DFT results

According to PBEsol+DMFT, neutral Vac_F in F6HgMn in R-3 (32-atom supercell) has a max. long-lived d moment (PM state) of 3.916 Bohr magnetons and a maximum equal-time d-shell moment of 3.978 Bohr magnetons. At the PBEsol+DMFT level, the (001) facet of Al4CoGd2Ge2 in I4/mmm (d_slab = 9.7 Å) shows a max. long-lived d moment (PM state) of 0.072 Bohr magnetons, a maximum equal-time d-shell moment of 1.311 Bohr magnetons and an effective mass enhancement of 1.038.